First-principles data

* FeIr4Rh3 in C2/m, (010) surface, 6.7 Å film: r2SCAN meta-GGA (remark: doubtful) magnetization M 0.34 Bohr magnetons per atom
* AuCu2Zn, (100)-oriented film, thickness ≈ 8 Å, Pd substituted for the outermost Au: SG4 work function Φ 4.48 eV
* Cd5ZnS4Se2 in Pmm2: DD-RSH-CAM calculated largest energy gap near the Fermi level 2.400 eV, calculated HOMO-LUMO gap 2.400 eV
* BaSrBi4O12 in C2/m: DFT (PBEsol) cell volume per atom 16.7 A^3/atom
* Y8RuCu2, (110) film, about 10 Å thick (on the ordered crystal's own axes): PBEsol+SOC calculated energy gap 0.00 eV
* RbMgCrBr6 in P312: r2SCAN+rVV10 (remark: doubtful: it includes the strain energy of another functional's geometry) formation energy -1.68 eV atom⁻¹
* MoTlOI4 in C2, 2D sheet, 2-layer: rVV10 (remark: not the ground state) energy of cleavage 0.36 J m-2
* TiCoP in Pnma, (010) slab, d_slab = 5.3 Å: MS1 (remark: doubtful: it includes the strain energy of another functional's geometry) surface energy 2.75 J m-2